Simulation summary

At the r2SCAN+rVV10 level, Na2PbMnBr6 (R3) shows a maximum local spin moment of 4.610 μB.
According to rev-vdW-DF2, Re₃S₃Se₂Te (Cm) has a density of electronic states g(E) within roughly 0.4 eV on either side of the Fermi level of 0.425 states/eV per atom.
According to MGGAC, PbFAt (P4/nmm) has a m_e* of 0.36 m0.
At the r2SCAN+rVV10 level, the (100) surface of SrNi2Si (Pmmn) (4.0 Å film) shows a density of electronic states g(E) within roughly 0.2 eV on either side of the Fermi level of 0.423 states/eV per atom.
According to HSE06, Na2Li2ZrS2O2 (C2/m) (remark: doubtful: the cell and its end members may not have kept one structure) has a ΔH_mix relative to Na₂Li₂ZrO₄ (C2/m) and Na₂Li₂ZrS₄ (C2/m) of 55.35 meV/atom.
According to r2SCAN, the (100) facet of Ca₂Ti₂SnO₈ (C2/m) (thickness t = 10.4 Å) has an E_surf of 1.1 J/m^2.
According to r2SCAN, La5YAs6 (C2/m) has a density of electronic states g(E) within roughly 0.4 eV on either side of the Fermi level of 0.086 states/eV per atom.
At the HSE06 level, ScNaNbVO7 (P1) shows a volumetric mass density of 3.502 g/cm^3, an average distance from each atom to its closest neighbor of 1.827 angstrom, a lattice constant a of 5.142 angstrom, a lattice parameter b of 5.631 angstrom, a c lattice constant of 5.638 angstrom and an average distance between V and its 4 nearest neighbours of 1.707 angstrom.